Computed values

| Formula | Space group | System | expt. | Theory | Remark | Result |
|---|---|---|---|---|---|---|
| Zn2MgTe3 | No. 186 | - | - | PBE+D3(BJ) | - | mean electron effective mass 0.11 electron masses |
| InAuGd | No. 189 | - | - | r²SCAN | doubtful | density of states within about 0.2 eV of the Fermi level 0.369 states/eV per atom; spin polarisation near the Fermi level -11.96 % |
| ReWTe4 | - | isolated sheet | - | MACE-MPA-0 (machine-learned potential) | - | formation energy -0.03 eV per atom |
| SnCdSe2 | P4/mmm | - | - | PBEsol+D3(BJ) | - | lowest optical phonon at the zone centre (negative if imaginary) 42.59 cm⁻¹ |
| CuCo2 | No. 164 | +2% biaxial strain in the (0001) plane, other dimensions held | - | PBEsol | - | net magnetic moment 1.07 μB per atom |
| GeS | F-43m | - | GeS (orthorhombic, Pnma): formation enthalpy = -69 kJ/mol | rVV10 | - | formation energy -0.12 eV per atom |
| SnCdMg2O4 | No. 6 | at 4 GPa | - | PBEsol+D3 | doubtful: the cells may differ in a second way, such as a distortion that only some of them made, so their differences needn't come from the stated change | hole mass (harmonic mean over directions) 0.579 m_e |
| ZnHgTe2 | No. 160 | - | - | PBEsol | - | volume 31.2 Å³ per atom |